Calculated properties

Within DFT (r2SCAN), the InRh2Lu(331) surface [Fm-3m] is found to have a surface energy of 1.70 J/m2.